Calculated properties

Calculations on a Mg atom (in H2MgN; bonded to N, and to 2 O of the surface) of the adsorbed product of the step O-Mg(C5H5)* + NH3 → O-Mg(NH2)* + CpH (earlier: MgCp2 binds at O-H and loses Cp as CpH) on α-cristobalite SiO2(101) surface with 4.9 single silanol groups per nm² (adsorbate coverage of 0.61 per nm²) with PBEsol ΔSCF on r²SCAN+rVV10 geometries (remark: not checked against measurements; the product may have lower forms) yield a core-level Mg 2p3/2 binding-energy shift (relative to Mg bonded to 10 C in gaseous MgCp2) of -0.27 eV. With RPBE, we obtain for Bi substituting for Al at the Σ7 (321)[-111] symmetric tilt grain boundary in fcc Al (coverage of 1 Bi per 0.30 nm² of grain boundary, strained in tension perpendicular to the boundary at 0 K without Poisson contraction, 52-site bicrystal supercell with a smallest lateral dimension of 4.9 Å and boundaries separated by 14 Å) (remark: not checked against measurements) a last normal stress before it first gives way of 3.6 GPa. With PBEsol, we obtain for Ca-alloyed BaTiO3 perovskite with 1 Ca on the Ba sublattice per 8 formula units (stress-free, space group Cm, pseudocubic axes a ≤ b ≤ c, single domain at 0 K and fixed strain) (remark: the same calculation in r2SCAN+rVV10 missed its lab check; functionals disagree over twofold along one direction; functionals give different space groups; the cell is polar, so this may be a frozen ferroelectric's response) a mean static permittivity of 93.7, a static permittivity along a of 119, a static permittivity along b of 119 and a static permittivity along c of 43.1. Calculations on Si2H6(ads) on the mixed Mo–Si termination of tetragonal MoSi2(110) with RPBE//rev-vdW-DF2 (remark: the same calculation in rev-vdW-DF2 missed its lab check on binding energies; an adsorbate has partly split) yield a harmonic free energy of adsorption at 10 Pa (200 °C) of 0.11 eV, a harmonic free energy of adsorption at 10 Pa (300 °C) of 0.37 eV and a harmonic free energy of adsorption at 10 Pa (400 °C) of 0.64 eV. Calculations on Na/B co-substituted wurtzite ZnO with cation-site fractions of 4.17% Na and 4.17% B (zero stress, one Zn44Na2B2O48 special quasirandom structure (SQS)) with r²SCAN+rVV10 yield an effective coordination number of Zn of 3.9, a mean bond length of Zn of 1.964 Å, an effective coordination number of Na of 4.0, a mean bond length of Na of 2.177 Å, an effective coordination number of B of 4.0 and a mean bond length of B of 1.519 Å. Calculations on the Langmuir–Hinshelwood step EtCp_ad + O_ad → cyclo[C(CHCH3)CHCHCHCH]_ad + OH_ad on Ru(10-11) with harmonic transition-state theory on rev-vdW-DF2 (remark: this method missed its lab check on barriers) yield a log10 of the forward rate constant in s⁻¹ (200 °C, per site at unit coverages) of 1.4, a log10 of the forward rate constant in s⁻¹ (300 °C, per site at unit coverages) of 3.5, a log10 of the forward rate constant in s⁻¹ (400 °C, per site at unit coverages) of 5.0 and a log10 of the backward rate constant in s⁻¹ (300 °C, per site at unit coverages) of 3.0. Calculations on the CH3CH(CH3)NC(CH3)NC(CH2)CH3 + O → CH3CH(CH3)NC(CH3)NC(CH2)CH2 + OH reaction with all species adsorbed on Cu(111) with r²SCAN+rVV10//rev-vdW-DF2 (remark: the same calculation in rev-vdW-DF2 missed its lab check) yield an activation barrier from the separately adsorbed reactants of 0.44 eV. Calculations on the model's only Mo atom bonded to nine Mo, one O and one Si in the electrode in a stack of amorphous SiO2 between Mo(110) electrodes with 1.8 more O per nm² with PBEsol on r²SCAN geometries (remark: atoms' shifts narrowly missed their lab check; one small model of the interface; the stack has a lower, rebuilt form) yield an initial-state Mo 3d binding-energy shift (relative to the mean line inside the electrode) of 0.02 eV. Calculations on trichloro(cyclopentadienyl)hafnium adsorbed on a full inhibitor layer of (dimethylamino)trimethylsilane (bound by SiMe3(NMe2) + H* → SiC3H9* + C2H7N; 2.5 per nm²) on amorphous HfO2 surface bearing 6.7 OH groups per nm² (slab cell with a surface area of 1.19 nm²) with optB88-vdW//r²SCAN+rVV10 (remark: not checked against measurements; one patch of a glass that a learned potential made) yield a molecular adsorption energy (negative if bound) of -0.93 eV. Calculations on an O atom (neighbours In at 2.11 Å (which has 5 O), In at 2.15 Å (5 O), In at 2.19 Å (6 O); 2.65 Å from the defect) at an O vacancy holding one H (charge 0; as H on metal; the missing O was bonded to 3 In and 1 Zn; nearest metals In at 1.9 Å, Ga at 1.9 Å, In at 2.5 Å, In at 3.0 Å and Zn at 3.0 Å) in a-In–Ga–Zn–O with cation ratio In:Ga:Zn = 4:1:1 with r2SCAN (remark: a learned potential made the glass; the structure isn't a minimum in HSE06; it may ionize in a larger cell; this form is never the stable one in HSE06) yield a net s spin on the atom (in its PAW sphere) of 0.004 electrons and a net p spin on the atom (in its PAW sphere) of 0.071 electrons. Calculations on an isolated neutral As–Tl atom pair (lowest electronic state found, interaction energy divided by the bare nuclear Coulomb repulsion) with scalar-relativistic r²SCAN (remark: not checked against measurements; lacks spin-orbit coupling, which matters here) yield a screening function (1.8 Å apart) of 0.000231, a screening function (2 Å apart) of 6.14e-05, a screening function (2.2 Å apart) of -4e-05 and a screening function (2.4 Å apart) of -8.79e-05. Calculations on the reaction MoCl5 → MoCl4* + Cl* at a full inhibitor layer of acetylacetone (enol) (bound by Hacac → C5H7O2* + ½ H2; 3.3 per nm²) on bare (110) face of molybdenum (slab cell with a surface area of 1.54 nm²) with r²SCAN+rVV10 (remark: not checked against measurements; a product has no bond to the surface, and might desorb) yield a reaction energy (from the separated reactants to the adsorbed products) of -1.54 eV.